Computed values

According to BLYP, ZrAgAl [P-6m2, #187] (+0.75% uniaxial strain along [0001]) has a volume of 19.9 Å³ per atom.
At the LDA level, InGa3PSb3 [Amm2, #38] (on the lattice of InGa3PAs3) shows a density of states within about 0.2 eV of the Fermi level of 0.057 states/eV per atom.